Simulation summary

We ran r2SCAN meta-GGA on GaZr2C in R-3m, rhombohedral and found that its rms Fermi velocity is 0.62 ×10⁶ m/s, its logarithmic moment ωln of the Eliashberg function is 16 meV, its λ-weighted rms phonon frequency √⟨ω²⟩ is 29 meV, its λ⟨(ħω)²⟩ is 300 meV², its λ-weighted median phonon energy is 17 meV and its energy of the highest-frequency phonon mode is 72 meV.